{"compound": "O interstitial near the interfaces of a HfO2/SiO2/Si(001) gate stack", "system": "2.7 Å into the amorphous SiO2 from interface 2, the first interface of SiO2 with HfO2, bonded to 2 Si at charge -1, bonded to 2 Si at charge -2", "method": "r2SCAN", "remark": "one site in one model; its rebonding leaves an atom further out short of a bond; not converged with the cell's size; the same calculation in HSE06 missed its lab check", "ε(-1/-2) − E_VBM, Si [eV]": 0.67}